Computed values

formula; theory; segregation energy with respect to a bulk site [eV]; change in n-type Schottky barrier height [eV]
As_Si in the film at the a-Ti0.50Si0.50/Si interface (sample 4, site 1, neighbors: 1 Ti, 3 Si); HSE06 (VASP, unrelaxed, datasets: semicore, k points: 2); -0.76; -0.148